First-principles data

* W₂NiB₂ (Immm): r2SCAN meta-GGA states at Fermi level with spin-orbit coupling 0.21 per eV per atom, cohesive energy with spin-orbit coupling 6.87 eV/atom
* Sr₂AuGa₇ (P-4m2): r2SCAN meta-GGA states at Fermi level with spin-orbit coupling 0.24 per eV per atom
* Y₈GaSb₃Te₄ (R-3m): r²SCAN+rVV10 states at Fermi level with spin-orbit coupling 0.26 per eV per atom
* Nb₄Ru₄Ir (I4/mmm): r2SCAN meta-GGA states at Fermi level with spin-orbit coupling 0.61 per eV per atom, cohesive energy with spin-orbit coupling 6.54 eV/atom
* ordered Hf₀.₅Zr₀.₅TiAs (I4mm): r2SCAN meta-GGA states at Fermi level with spin-orbit coupling 0.45 per eV per atom
* La5Ir4Sn10 (P4/mbm): r2SCAN meta-GGA states at Fermi level with spin-orbit coupling 0.47 per eV per atom
* HfZr₂Sn (P4/mmm): r2SCAN meta-GGA states at Fermi level with spin-orbit coupling 0.88 per eV per atom
* Cs2PtHg (P-3m1): r2SCAN meta-GGA states at Fermi level with spin-orbit coupling 0.27 per eV per atom
* BaSrAuGeSi₂ (Fmmm): r2SCAN meta-GGA states at Fermi level with spin-orbit coupling 0.13 per eV per atom
* Pd₂PtSe₆ (C2/m): r²SCAN+rVV10 states at Fermi level with spin-orbit coupling 0.15 per eV per atom
* Ti₃Fe₈Sn (R3m): r2SCAN meta-GGA states at Fermi level with spin-orbit coupling 0.51 per eV per atom
* Pd₂PtGe (P4/mmm): r2SCAN meta-GGA states at Fermi level with spin-orbit coupling 0.27 per eV per atom